DFT results

crystal & space group & case & functional & remark & result \\
\hline
RhNiAl2 intermetallic & #225 & (110) surface plane, film 4.1 angstroms in thickness & HSE06 & - & WF 4.82 eV \\
Sc2Ni2Zn intermetallic & #71 & - & SevenNet-l3i5 (machine-learned potential) & without LO-TO splitting & top zone-centre optical mode 274 cm⁻¹ \\
zirconium iron antimonide ZrFeSb & #186 & - & PBEsol+DMFT & - & largest paramagnetic-state d-shell local moment at long times 1.071 μB; instantaneous d-shell moment (maximum over sites) 1.967 μB; m*/m_band 2.206 \\
lanthanum palladium gallium germanide LaPd2GaGe & #129 & (100) surface plane, film 8.6 angstroms in thickness & HSE06 & doubtful: it includes the strain energy of another functional's geometry & surface energy γ 1.18 J m⁻² \\